DFT results

Compound & Symmetry & System & Theory & Remark & Result \\
\hline
CTe$_{2}$ & P4$_{2}$/mnm, No. 136 & - & HSE06+D3 & - & calculated min. direct gap 2.354 eV; directionally averaged hole effective mass (harmonic mean) 0.657 m_e \\
Sr2GeO4 & Fddd & +1.6% uniaxial strain along [100], other dimensions held & hybrid DFT (HSE06) & - & calculated min. direct gap 5.261 eV \\
C$_{6}$H$_{8}$B$_{2}$O$_{4}$ & P$\bar{1}$, No. 2 & - & r2SCAN+D3(BJ) & - & calculated min. direct gap 3.561 eV \\
InGaTe2 & I222 & - & r2SCAN+rVV10 & doubtful: the gap is so narrow that the bands may be crossed or inverted & calculated min. direct gap 0.157 eV \\